Computed values

Task: estimate the r²SCAN result for an O atom (bonded to 2 In and 2 Ga; to 1 In and 2 Ga without the defect; 3.20 Å from the defect) at an O vacancy (charge +2; the missing O was bonded to 1 In, 1 Ga and 1 Zn; nearest metals Ga at 2.2 Å, In at 2.3 Å, Zn at 2.3 Å, Zn at 2.7 Å and Zn at 3.2 Å) in a-InGaZnO4 (cooling rate 3 K/ps) (remark: not checked against measurements; a learned potential made the glass; without the cell's charged background, about 0.2 eV higher per unit of positive charge; with the core hole its sign may differ).
Answer: initial-state O 1s binding-energy shift (relative to its element's mean in the defect-free film) 0.45 eV and initial-state O 1s binding-energy shift (relative to the same atom without the defect) 0.24 eV